DFT results

DFT (PBE) gives Au2Ge2Se5 (P-3m1) a ρ of 7.990 g/cm3, an avg. NN distance r_NN of 2.739 Å, a lattice constant a of 3.957 Å, a lattice constant c of 14.32 Å and an avg. NN distance at the Se site (6 neighbors) of 2.802 Å.

DFT (PBEsol) predicts that Mn2HgTe3 (I-4m2) (spins alternating (110) planes) has a ρ of 6.260 g/cm3 and an avg. NN distance r_NN of 2.684 Å.

DFT (PBEsol) gives In4AlP3Sb2 (R3m, rhombohedral) a ρ of 4.915 g/cm3, an avg. NN distance r_NN of 2.577 Å, a lattice constant a of 4.268 Å, a lattice constant c of 52.86 Å and an avg. NN distance at the Al site (4 neighbors) of 2.565 Å.

r2SCAN meta-GGA predicts that TiSiC2 (P6_3mc, hexagonal) has a ρ of 3.544 g/cm3, an avg. NN distance r_NN of 1.932 Å, a lattice constant a of 3.200 Å, a lattice constant c of 21.13 Å and an avg. NN distance at the Ti site (4 neighbors) of 2.012 Å.